Computed values

Ni₈ZnSi₂ (001) (space group Immm), 15.8 Å thick layer
functional: DFT (r2SCAN)
mean NN distance: 2.332 Å
separation of the film's two opposite outermost atomic planes: 14.40 Å
min. internuclear distance: 2.255 Å

Pb2Sn2S3Te (space group P-1), (100) surface, 13.8 Å film
functional: DFT (PBEsol)
remark: doubtful: the cells may differ in a second way, such as a distortion that only some of them made, so their differences needn't come from the stated change
calculated VBM–CBM gap: 0.7 eV

Ga5P2AsSb2 (space group C2), neutral Ga vacancy (site 3 of 5), 30-atom cell
functional: hybrid DFT (HSE06)
calculated HOMO-LUMO gap: 0.000 eV

ZnMoN2 (space group P63/mmc), (11-20) surface, 5.8 Å film
functional: HISS
ionization potential: 4.4 eV

BaSrSeTe (space group R3m), (11-20) surface, 4.6 Å film
functional: DFT (r2SCAN)
E_vac − E_CBM: 1.8 eV

Mg3PdAl3Ge2 (space group P-62m)
functional: MACE-MPA-0 (machine-learned potential)
formation energy per atom: -0.4 eV/atom

ZrPd₄Al₃ (101̄0) (space group R3̄m), 3.8 Å thick layer
functional: DFT (PBEsol)
specific surface energy: 1.8 J/m2

La₃Ni₃Ge₂ (010) (space group Cmcm), 10.3 Å thick layer
functional: HISS
N(E) within ~0.2 eV of EF: 0.503 states/eV per atom

AlSnS₂ (space group R3̄m), point defect v(S)×, 28-atom simulation cell, with respect to the elemental phases
functional: r2SCAN+rVV10
remark: doubtful: it includes the strain energy of another functional's geometry
ΔEf: 1.6 eV

V₄CrMn₃ (110) (space group P4/mmm), 6.0 Å thick layer
functional: DFT (r2SCAN)
remark: doubtful
N(E) within ~0.2 eV of EF: 0.758 states/eV per atom
near-EF spin polarization: -2.92 %
largest local magnetic moment (spin contribution): 3.157 Bohr magnetons

tetragonal PTO, point defect Ga(Pb), 16.7% Ga substitution
functional: DFT (r2SCAN)
a-axis length: 3.832 Å
c-axis lattice parameter: 4.500 Å
relative variation of the volume per atom: 1.243 %

Mg₄Zn₃O₇ (space group I4/mmm)
functional: AM05
calculated largest spacing between adjacent energy levels near the Fermi level: 1.872 eV
calculated HOMO-LUMO gap: 1.872 eV